an O vacancy with added 2 F near the interface of amorphous Al2O3 on β-Ga2O3(-201), 1.1 Å into the amorphous Al2O3 from interface 1
functional: HSE
remark: one site in one model; a lower structure may be missing; not checked against measurements
binding energy (positive if bound) relative to 2 separate atoms of interstitial F 5.2 Å into the amorphous Al2O3 (Fermi level at the VBM of β-Ga2O3): -6.61 eV
binding energy (positive if bound) relative to 2 separate atoms of interstitial F 5.2 Å into the amorphous Al2O3 (Fermi level at mid-gap of β-Ga2O3): 4.81 eV